r²SCAN run on Ga₅AgMg₄ in P4/mmm, #123 finished: absorption cross section per particle volume (C_abs/V) for a small sphere immersed in water, 400 to 700 nm = 8.9 μm²/μm³, absorption cross section per particle volume (C_abs/V) for a small sphere immersed in water, 700 to 1350 nm = 1.7 μm²/μm³